Computed values

The (110) surface plane of KBaSb (F-43m) (14.4 Å film) was studied in DFT (PBEsol), where its theoretical bandgap energy equals 0.79 eV.

The (100) surface plane of silver tetrathioarsenate (Pmn21) (3.9 Å film) was studied in BLYP+D3, where its theoretical bandgap energy equals 1.40 eV.

Within DFT (PBEsol), a film with its surfaces parallel to the (001) planes of Ni5GeAs2 (about 11 Å thick (on the ordered crystal's own axes), with Bi for the outermost As) is found to have a theoretical bandgap energy of 0.00 eV.

Within r²SCAN+rVV10, the (11-20) surface of In3AlO6 (P-6m2) (5.1 Å film) is found to have a theoretical bandgap energy of 1.56 eV.

Within HSE06@PBE, the (10-10) surface plane of Ga6SbAs5 (P31m) (6.1 Å film) is found to have a theoretical bandgap energy of 1.29 eV.

A film with its surfaces parallel to the (100) planes of MoAlSb (about 9 Å thick, with Tl for the outermost Al) was studied in DFT-LDA, where its theoretical bandgap energy equals 0.00 eV.

Within hybrid DFT (HSE06), the (100) surface of Ba3In2Ge2 (Immm) (11.2 Å film) is found to have a theoretical bandgap energy of 0.00 eV.

KTmS2 (R-3m) was studied in DFT (PBEsol), where its theoretical bandgap energy equals 0.00 eV.

MgCd2CuO4 (Cmmm) was studied in SCAN0, where its theoretical bandgap energy equals 2.72 eV.

NbV3O8 (Pm) was studied in DFT-LDA, where its theoretical bandgap energy equals 0.00 eV.

A film with its surfaces parallel to the (010) planes of Hf2CuGe (about 8 Å thick (on the ordered crystal's own axes), with Au for the outermost Cu) was studied in WC, where its theoretical bandgap energy equals 0.00 eV.

Within HSE12, ordered Sr0.75Ca0.25O (Pm-3m) is found to have a theoretical bandgap energy of 5.30 eV.